DFT results

1. Heusler ScCu2In [Fm-3m], (100) surface, ending in half a plane of Cu over ScIn: r²SCAN vacuum work function 4.2 eV
2. Fe3PdN [Pm-3m], (111) surface, ending in Fe3Pd over N: r²SCAN vacuum work function 4.7 eV
3. CrSnO4 [P21/c], (010) surface, ending in O over O and CrSn: r²SCAN vacuum work function 6.3 eV
4. SrRu₂As₂ (strontium ruthenium arsenide) [I4/mmm], (101) facet, top layer As, then Ru: r²SCAN vacuum work function 4.4 eV
5. Ir₅Sn₇ intermetallic [I4mm], (211) facet, top layer half a plane of Sn, then Sn and IrSn: r²SCAN vacuum work function 4.5 eV
6. La₂Rh₂Ga intermetallic [Cmce], (010) facet, top layer La, then Rh: r²SCAN vacuum work function 2.2 eV
7. (010) B33 AlZr surface, top layer Zr, then Al: r²SCAN vacuum work function 3.1 eV
8. (110) MAB phase manganese aluminium boride surface, top layer Mn, then B: r²SCAN vacuum work function 4.6 eV
9. HfTiCu₂Si₄ (hafnium titanium copper silicide) [P4mm], (112) facet, top layer Si, then TiCu₂: r²SCAN vacuum work function 4.7 eV
10. NiSi₆₄ (nickel silicide) [P4̄3m], (110) facet, top layer NiSi₁₆, then 16 Si: r²SCAN vacuum work function 4.9 eV
11. Sc4AgGaAl2 [R-3m], (10-11) surface, ending in Sc over Al, Sc and Ga: r²SCAN vacuum work function 3.4 eV
12. (0001) Ge₅As₂Te₈ surface [P3̄m1], top layer Te, then As: r2SCAN+rVV10 vacuum work function 4.3 eV